CrSrTl$_{2}$Cl$_{6}$ in P$\bar{1}$ by r²SCAN+U+rVV10 shifted to the HSE06 gap => refractive index at 589 nm at 18° to the c axis 1.84, refractive index at 589 nm in a direction 34° from the b axis 1.86, refractive index at 589 nm for light polarized at 36° to a 1.86
CaAuGa2Al in Imm2 by r2SCAN => ρλ product along the least favorable axis 15.3 ×10⁻¹⁶ Ω m²
langasite-type TaGa$_{3}$Ba$_{3}$Si$_{2}$O$_{14}$ by r²SCAN + spin-orbit coupling => VB spin splitting 0.00 meV, conduction-electron spin splitting 0.00 meV, spin-splitting coefficient α$_{CB}$ 0.06 eV Å
Mo$_{2}$ScTlO$_{8}$ in P$\bar{3}$m1 by r2SCAN => V$_{zz}$ at the Mo nucleus 1.65 ×10²¹ V/m², molybdenum electric field gradient (EFG) asymmetry parameter 0.00, unsigned quadrupole coupling constant (QCC) of Mo 0.876 MHz, frequency of the uppermost Mo NQR line 0.263 MHz
InAu$_{4}$CuMg$_{2}$ in R$\bar{3}$m by r2SCAN => unsigned quadrupole coupling constant (QCC) of Cu 2.92 MHz, frequency of the uppermost Cu NQR line 1.46 MHz, V$_{zz}$ at the In nucleus 1.81 ×10²¹ V/m², indium electric field gradient (EFG) asymmetry parameter 0.00, unsigned quadrupole coupling constant (QCC) of In 33.7 MHz, frequency of the uppermost In NQR line 5.62 MHz
Cu$_{5}$Rh$_{3}$ in R$\bar{3}$m by r2SCAN => ω$_{p}$ 5.21 eV, r.m.s. Fermi speed 3.96 ×10⁵ m/s, ρ·λ 7.87 ×10⁻¹⁶ Ω m², smallest principal plasma frequency 4.82 eV, plasma frequency along the direction where it is highest 5.39 eV, ρ$_{0λ}$ along the best axis 7.70 ×10⁻¹⁶ Ω m²
NbMoCo6 in Pmm2 by r2SCAN => mean Bader charge on niobium atoms 1.13 e, mean Bader charge on molybdenum atoms 0.55 e, mean Bader charge on cobalt atoms -0.28 e
Al$_{2}$YbS$_{4}$ in Cccm by r2SCAN => average volume per atom 21.6 Å³ per atom